First-principles data

Within GGA-PBEsol, tetragonal MgAs2 (I4122) is found to have a single-crystal elastic constant C13 of 31.35 GPa, a single-crystal elastic constant C33 of 85.55 GPa, a single-crystal elastic constant C44 of 22.45 GPa and a VRH Poisson's ratio of 0.325.

rhombohedral CaSrBiAsO6 (R3) was studied in GGA-PBEsol, where its single-crystal elastic constant C13 equals 78.92 GPa, its single-crystal elastic constant C33 equals 201.9 GPa, its single-crystal elastic constant C44 equals 46.41 GPa, its VRH Poisson's ratio equals 0.321, its polycrystalline P-wave velocity equals 5.673 km s⁻¹ and its v_t (polycrystal) equals 2.913 km s⁻¹.

Within GGA-PBEsol, tetragonal LiAgSc2S4 (I-4) is found to have a single-crystal elastic constant C13 of 45.65 GPa, a single-crystal elastic constant C33 of 61.74 GPa, a single-crystal elastic constant C44 of 13.35 GPa, a VRH Poisson's ratio of 0.407, a polycrystalline P-wave velocity of 4.474 km s⁻¹ and a v_t (polycrystal) of 1.774 km s⁻¹.

trigonal MgZnInSn (P3m1) was studied in GGA-PBEsol, where its single-crystal elastic constant C13 equals 32.13 GPa, its single-crystal elastic constant C33 equals 65.60 GPa, its single-crystal elastic constant C44 equals 12.92 GPa, its unscreened plasma energy averaged over polarisation directions equals 6.622 eV, its bare in-plane plasma frequency ω_p,ab equals 6.184 eV and its intraband plasma frequency ω_p (E ∥ c) equals 7.421 eV.

HfLiZn (P-6m2) was studied in GGA-PBEsol, where its single-crystal elastic constant C13 equals 36.55 GPa, its single-crystal elastic constant C33 equals 180.2 GPa, its single-crystal elastic constant C44 equals 25.15 GPa, its unscreened plasma energy averaged over polarisation directions equals 4.355 eV, its bare in-plane plasma frequency ω_p,ab equals 2.671 eV and its intraband plasma frequency ω_p (E ∥ c) equals 6.529 eV.

tetragonal TaAl3 (P4/mmm) was studied in r²SCAN, where its single-crystal elastic constant C13 equals 46.40 GPa, its single-crystal elastic constant C33 equals 223.9 GPa, its single-crystal elastic constant C44 equals 42.84 GPa, its VRH Poisson's ratio equals 0.319, its polycrystalline P-wave velocity equals 5.290 km s⁻¹ and its v_t (polycrystal) equals 2.729 km s⁻¹.

Within HSE, tetragonal VPd2Zn (P4/mmm) is found to have a single-crystal elastic constant C13 of 136.9 GPa, a single-crystal elastic constant C33 of 248.2 GPa, a single-crystal elastic constant C44 of 99.63 GPa, a VRH Poisson's ratio of 0.304, a polycrystalline P-wave velocity of 5.413 km s⁻¹ and a v_t (polycrystal) of 2.871 km s⁻¹.

NaLi2BiBr6 (R-3) was studied in GGA-PBEsol, where its single-crystal elastic constant C13 equals 6.89 GPa, its single-crystal elastic constant C33 equals 15.93 GPa, its single-crystal elastic constant C44 equals 5.71 GPa, its VRH Poisson's ratio equals 0.259, its polycrystalline P-wave velocity equals 2.403 km s⁻¹ and its v_t (polycrystal) equals 1.371 km s⁻¹.

Within r²SCAN, tetragonal TiAgAl2 (P4mm) is found to have a single-crystal elastic constant C13 of 101.8 GPa, a single-crystal elastic constant C33 of 111.8 GPa, a single-crystal elastic constant C44 of 82.70 GPa, a VRH Poisson's ratio of 0.342, a polycrystalline P-wave velocity of 5.477 km s⁻¹ and a v_t (polycrystal) of 2.682 km s⁻¹.

Within rVV10, trigonal Sc2H2FBr3 (P3m1) is found to have a single-crystal elastic constant C13 of 10.60 GPa, a single-crystal elastic constant C33 of 39.19 GPa, a single-crystal elastic constant C44 of 6.84 GPa and a VRH Poisson's ratio of 0.288.

tetragonal Sc2IrPd (P4/mmm) was studied in HSE, where its single-crystal elastic constant C13 equals 116.2 GPa, its single-crystal elastic constant C33 equals 193.5 GPa, its single-crystal elastic constant C44 equals 64.51 GPa, its VRH Poisson's ratio equals 0.318, its polycrystalline P-wave velocity equals 4.892 km s⁻¹ and its v_t (polycrystal) equals 2.528 km s⁻¹.

Within GGA-PBEsol, tetragonal NbAu2 (I4/mmm) is found to have a single-crystal elastic constant C13 of 165.5 GPa, a single-crystal elastic constant C33 of 246.8 GPa, a single-crystal elastic constant C44 of 80.06 GPa, a VRH Poisson's ratio of 0.371, a polycrystalline P-wave velocity of 4.031 km s⁻¹ and a v_t (polycrystal) of 1.827 km s⁻¹.

Within GGA-PBEsol, tetragonal Sr4OSe3 (P4/mmm) is found to have a single-crystal elastic constant C13 of 17.08 GPa, a single-crystal elastic constant C33 of 117.0 GPa, a single-crystal elastic constant C44 of 23.11 GPa, a VRH Poisson's ratio of 0.232, a polycrystalline P-wave velocity of 4.390 km s⁻¹ and a v_t (polycrystal) of 2.593 km s⁻¹.

rhombohedral Rb2K2CdP2 (R-3m) was studied in GGA-PBEsol, where its single-crystal elastic constant C13 equals 6.81 GPa, its single-crystal elastic constant C33 equals 39.66 GPa, its single-crystal elastic constant C44 equals 5.55 GPa, its VRH Poisson's ratio equals 0.291, its polycrystalline P-wave velocity equals 3.143 km s⁻¹ and its v_t (polycrystal) equals 1.707 km s⁻¹.

Within GGA-PBEsol, tetragonal SrAl2Te4 (P4/nbm) is found to have a single-crystal elastic constant C13 of 15.80 GPa, a single-crystal elastic constant C33 of 73.18 GPa, a single-crystal elastic constant C44 of 18.17 GPa, a VRH Poisson's ratio of 0.246, a polycrystalline P-wave velocity of 3.226 km s⁻¹ and a v_t (polycrystal) of 1.872 km s⁻¹.

tetragonal WNi2Al (P4/mmm) was studied in GGA-PBEsol, where its single-crystal elastic constant C13 equals 192.9 GPa, its single-crystal elastic constant C33 equals 255.5 GPa, its single-crystal elastic constant C44 equals 161.4 GPa, its unscreened plasma energy averaged over polarisation directions equals 5.917 eV, its bare in-plane plasma frequency ω_p,ab equals 6.410 eV and its intraband plasma frequency ω_p (E ∥ c) equals 4.783 eV.

Within GGA-PBEsol, hexagonal CaCdOSe (P63mc) is found to have a single-crystal elastic constant C13 of 43.81 GPa, a single-crystal elastic constant C33 of 94.41 GPa, a single-crystal elastic constant C44 of 26.46 GPa, a VRH Poisson's ratio of 0.313, a polycrystalline P-wave velocity of 4.435 km s⁻¹ and a v_t (polycrystal) of 2.313 km s⁻¹.

tetragonal BaCa2Zn (P4/mmm) was studied in HSE, where its single-crystal elastic constant C13 equals 10.16 GPa, its single-crystal elastic constant C33 equals 33.55 GPa, its single-crystal elastic constant C44 equals 8.82 GPa, its VRH Poisson's ratio equals 0.235, its polycrystalline P-wave velocity equals 3.175 km s⁻¹ and its v_t (polycrystal) equals 1.868 km s⁻¹.

Within HISS, MgAg2SiSe4 (I-4) is found to have a single-crystal elastic constant C13 of 46.08 GPa, a single-crystal elastic constant C33 of 65.50 GPa, a single-crystal elastic constant C44 of 22.09 GPa, a VRH Poisson's ratio of 0.357, a polycrystalline P-wave velocity of 3.945 km s⁻¹ and a v_t (polycrystal) of 1.859 km s⁻¹.

Ag2GaAlS4 (I-4) was studied in GGA-PBEsol, where its single-crystal elastic constant C13 equals 63.94 GPa, its single-crystal elastic constant C33 equals 86.91 GPa, its single-crystal elastic constant C44 equals 26.11 GPa, its VRH Poisson's ratio equals 0.367, its polycrystalline P-wave velocity equals 4.821 km s⁻¹ and its v_t (polycrystal) equals 2.208 km s⁻¹.

tetragonal AuAg2In (I4/mmm) was studied in GGA-PBEsol, where its single-crystal elastic constant C13 equals 97.45 GPa, its single-crystal elastic constant C33 equals 137.1 GPa, its single-crystal elastic constant C44 equals 37.17 GPa, its unscreened plasma energy averaged over polarisation directions equals 8.029 eV, its bare in-plane plasma frequency ω_p,ab equals 8.395 eV and its intraband plasma frequency ω_p (E ∥ c) equals 7.242 eV.

Within GGA-PBEsol, rhombohedral CdZn4S3Te2 (R3m) is found to have a single-crystal elastic constant C13 of 37.37 GPa, a single-crystal elastic constant C33 of 115.5 GPa, a single-crystal elastic constant C44 of 19.75 GPa, a VRH Poisson's ratio of 0.320, a polycrystalline P-wave velocity of 4.270 km s⁻¹ and a v_t (polycrystal) of 2.195 km s⁻¹.

Within GGA-PBEsol, trigonal NaLiZnSe2 (P3m1) is found to have a single-crystal elastic constant C13 of 17.63 GPa, a single-crystal elastic constant C33 of 52.54 GPa, a single-crystal elastic constant C44 of 16.79 GPa, a VRH Poisson's ratio of 0.264, a polycrystalline P-wave velocity of 3.918 km s⁻¹ and a v_t (polycrystal) of 2.219 km s⁻¹.

trigonal RbCsZn2As2 (P-3m1) was studied in GGA-PBEsol, where its single-crystal elastic constant C13 equals 8.82 GPa, its single-crystal elastic constant C33 equals 50.11 GPa, its single-crystal elastic constant C44 equals 14.64 GPa, its VRH Poisson's ratio equals 0.222, its polycrystalline P-wave velocity equals 3.655 km s⁻¹ and its v_t (polycrystal) equals 2.184 km s⁻¹.